First-principles data

compound	space group	system	functional	remark	result
Ba2ZnWO6	Fm-3m	-	SCAN	doubtful: it includes the strain energy of another functional's geometry	ΔHf -2.73 eV/atom
In4N3P	Cm	-	PBEsol	-	ΔHf 0.03 eV/atom
Zr2Cd	P63/mmc	-	MACE-MPA-0 (machine-learned potential)	-	ΔHf -0.05 eV/atom
Pb4CGe3	P-4m2	-	LDA	-	density of states within about 0.2 eV of the Fermi energy 0.256 states/eV per atom
ordered In0.6Al0.4P0.8Sb0.2	Imm2	-	HISS+SOC	-	electron effective mass m* 0.18 m0
Os3As2	P-3m1	-	PBEsol	-	density ρ 15.67 g cm⁻³; nearest-neighbor distance averaged over all atoms 2.448 Å; a 4.024 Å; c 5.446 Å; average first-shell bond length around the Os site 2.499 Å
SrPdH4	Immm	-	r²SCAN+rVV10	-	ΔHf -0.46 eV/atom
KNaHgF6	P312	-	HSE06	-	volume 18.4 Å^3/atom
WRu5Si4	P4/mmm	-	HSE06	-	volume 12.6 Å^3/atom
CrAs2	C2/m	uniaxial strain ε = +4.5% along [001]	PET-OMat-S (machine-learned potential)	-	strain energy 18.85 meV atom⁻¹; σ_uniaxial (tensile > 0) 8.391 GPa
Na5H4F	C2/m	-	HSE06	doubtful: it includes the strain energy of another functional's geometry	ΔHf -0.74 eV/atom
C2F6S	P2_1/m	under 1 GPa	rVV10	without LO-TO splitting	highest optical phonon frequency at Γ 1745 1/cm
PbSi3CGe3	Pmm2	(100) biaxial strain, ε = +1.2%	HSE06	doubtful	calculated band gap 0.25 eV
Ta2ZrMoP4	Pmm2	-	PBEsol	-	wavenumber of the lowest-lying optical phonon at the Brillouin zone centre (negative if imaginary) 108.9 1/cm
ZrV2CuN	P4/mmm	keeping the ZrTi2CuN lattice	PBEsol	without LO-TO splitting	highest optical phonon frequency at Γ 641 1/cm
AlNiF6	R-3	keeping the CrNiF6 lattice	r2SCAN	-	calculated band gap 0.75 eV
ZrAuAl	F-43m	-	PBEsol	doubtful: two programs disagree under PBEsol	harmonic average of the effective mass of holes over crystal directions 0.244 m0
Ba2NF	R-3m	under 2 GPa	PBEsol	doubtful	ε∞ (isotropic average) 5.474; isotropically averaged refractive index n(λ → ∞) 2.340
Hf3ZrCN3	Immm	-	rev-vdW-DF2	doubtful: it includes the strain energy of another functional's geometry	ΔHf -1.83 eV/atom
HfZr2VN4	P-6m2	-	r²SCAN+SOC	-	calculated band gap 0.00 eV
ordered Mg0.5Zn0.5Lu	P4/mmm	keeping the MgLa2Zn lattice	PBEsol	without LO-TO splitting	highest optical phonon frequency at Γ 163 1/cm
Hf2TiSe6	R-3	(0001) biaxial strain, ε = +3%	vdW-DF3-opt1	doubtful: the gap is so narrow that the bands may be crossed or inverted	calculated minimum vertical band gap 0.443 eV
ZnWN2	P6_3mc	-	PBEsol	-	C33 656.0 GPa; C44 76.21 GPa; ν_VRH 0.285; longitudinal wave speed cL in a polycrystal 6.351 km s⁻¹; vt (polycrystal) 3.482 km s⁻¹; Debye characteristic temperature from elastic data 528.6 K
Cd2STe	P3m1	-	r2SCAN	-	a 4.393 Å; c 7.204 Å; density ρ 5.303 g cm⁻³; nearest-neighbor distance averaged over all atoms 2.622 Å
TaNi2Al3	P4/mmm	-	PBEsol+DMFT	-	largest persistent d-electron local moment in the paramagnet 0.030 μB; largest instantaneous d-shell magnetic moment 0.926 μB; mass enhancement m*/m 1.093
InGeTe2	R-3m	(0001) biaxial strain, ε = +3%	LDA	-	density of states within about 0.2 eV of the Fermi energy 0.433 states/eV per atom; Fermi-surface average of vF 7.563 10⁵ m/s
ordered Mg0.5Cd0.5S	P-4m2	(001) biaxial strain, ε = -1.2%	TPSS	-	volume 24.3 Å^3/atom
α-Pt2Si	-	uniaxial strain ε = -2% along [001]	AM05	-	density of states within about 0.2 eV of the Fermi energy 0.298 states/eV per atom; Fermi-surface average of vF 8.755 10⁵ m/s; strain energy 3.532 meV atom⁻¹; σ_uniaxial (tensile > 0) -3.603 GPa
As5P3	P3m1	-	rVV10	-	volume 24.2 Å^3/atom
stannite Cu2CdGeS4	-	-	PBEsol	-	C13 66.89 GPa; C33 98.56 GPa; C44 39.64 GPa; ν_VRH 0.337; longitudinal wave speed cL in a polycrystal 5.023 km s⁻¹; vt (polycrystal) 2.488 km s⁻¹
LaCuGe3	I4mm	-	PET-OMat-S (machine-learned potential)	-	C44 29.90 GPa; ν_VRH 0.353; longitudinal wave speed cL in a polycrystal 3.998 km s⁻¹; vt (polycrystal) 1.907 km s⁻¹; Debye characteristic temperature from elastic data 235.2 K
MgZn2CdTeSSe2	Pm	-	HSE06	-	calculated band gap 1.80 eV